Calculated properties

SevenNet-l3i5 (machine-learned potential) predicts that CuAlTe2 (space group R-3m) has a formation energy of -0.1 eV atom⁻¹.

PBE predicts that CuInCr4S8 (space group F-43m) has a formation energy of -0.7 eV atom⁻¹.